Q: What does r²SCAN+rVV10 give for Ti3Ir2Ga3 (space group P-62m, No. 189)?
A: The average volume per atom is 16 Å^3/atom.

Task: estimate the optB88-vdW+U result for chromium dinitride (space group P6_3/mmc, No. 194).
Answer: lowest Γ-point phonon frequency excluding acoustic modes (imaginary reported as negative) 214.7 1/cm

Task: estimate the BEEF-vdW result for ZrHf2S2Se4 (space group C2/m, No. 12).
Answer: theoretical Eg 0.6 eV

Q: What does PBEsol give for chalcopyrite magnesium silicon arsenide (+3% biaxial strain in the (001) plane)?
A: The lowest Γ-point phonon frequency excluding acoustic modes (imaginary reported as negative) is 74.80 1/cm.

Q: What does r2SCAN give for Zr4FeNi (space group P4/mmm, No. 123) (remark: without LO-TO splitting)?
A: The ω_max(Γ) is 212 1/cm.

Task: estimate the PBEsol result for VMnIrNi (space group Pmmm, No. 47) (+2% uniaxial strain along [100]) (remark: doubtful).
Answer: near-Fermi-level density of states (DOS, window half-width ≈ 0.2 eV) 0.814 states/eV per atom, average vF 3.188 10⁵ m/s, near-EF spin polarization 4.79 %, largest atomic spin magnetic moment 1.963 μB, energy difference ΔE with respect to the unstrained lattice 3.529 meV atom⁻¹ and σ_uniaxial (tensile > 0) 4.585 GPa

Q: What does PET-OMat-S (machine-learned potential) give for WRuCoPt (space group Pmmm)?
A: The lowest Γ-point phonon frequency excluding acoustic modes (imaginary reported as negative) is 50.99 1/cm.

Q: What does mBEEF give for Al3In5 (space group Amm2) (remark: doubtful: the cell and its end members may not have kept one structure)?
A: The enthalpy of mixing ΔH_mix with respect to pure P63/mmc aluminum and P63/mmc indium is 135.3 meV atom⁻¹.

Task: estimate the PET-OMAD-S (machine-learned potential) result for AlTaGe (space group P4/nmm, No. 129).
Answer: average volume per atom 17 Å^3/atom

Q: What does PBEsol give for zircon-type hafnium orthosilicate (+2% biaxial strain in the (001) plane)?
A: The energy difference ΔE with respect to the unstrained lattice is 10.14 meV atom⁻¹ and the direction-averaged in-plane stress σip (positive for tension) is 7.222 GPa.

Task: estimate the r²SCAN-L result for ordered Hf0.5Ti0.5Al (space group P4/mmm, No. 123).
Answer: theoretical Eg 0.0 eV

Task: estimate the vdW-DF-cx result for ordered Mg0.5Hg0.5S0.25Se0.75 (space group P3m1, No. 156).
Answer: theoretical lowest direct band-gap energy E_dir 0.347 eV